Calculated properties

- Pt-site La in free-standing 1T-PtSe2 single layer: HSE06 hybrid DFT (remark: such sites, shapes and spins missed their lab check) net spin magnetic moment (q = +1) 2 μB, nearest-neighbor La–Se distance in charge state +1 2.95 angstrom, Bader charge of the La atom in charge state +1 1.80 e, net spin magnetic moment (q = 0) 1 μB, nearest-neighbor La–Se distance in charge state 0 2.95 angstrom, Bader charge of the La atom in charge state 0 1.83 e
- O substituting for Te in free-standing monolayer 2H-MoTe2: HSE06 hybrid DFT (remark: such sites, shapes and spins missed their lab check) net spin magnetic moment (q = 0) 0.0 μB, nearest-neighbor O–Mo distance in charge state 0 2.04 angstrom, Bader charge of the O atom in charge state 0 -1.13 e, nearest-neighbor O–Mo distance in charge state -1 2.04 angstrom, Bader charge of the O atom in charge state -1 -1.12 e